Simulation summary

Compound; Symmetry; Case; Method; Remark; Calculated band gap [eV]
Li2PtSb; F-43m, cubic; -; r²SCAN; -; 0.00
InSI; Pmmn, orthorhombic; -; HSE06; -; 2.22
Ca5Pb2HgBr16; Cm, monoclinic; nonmagnetic calculation; HSEsol; -; 3.06
CaCd4O5; P-6m2, hexagonal; -; HSE06; -; 1.28
AuSbS; Pnma, orthorhombic; -; r²SCAN; -; 0.00
Sr4CdO5; R-3m, rhombohedral; -; HSE06; -; 3.81
FeSn16(BF4)7F28; Cm, monoclinic; -; HSE06; -; 2.98
Pr4Pt3Te; Cmcm, orthorhombic; -; HSE06; 4f levels left out; 0.00
Ca2Ge3O8; C2/m, monoclinic; -; HSE06; -; 5.09
celestine (SrSO4); Pnma, orthorhombic; -; HSE06; -; 8.09
AgBC4N4; P-43m, cubic; -; HSE06; -; 5.99
matlockite-type BaClF; -; -; r²SCAN+rVV10; -; 5.86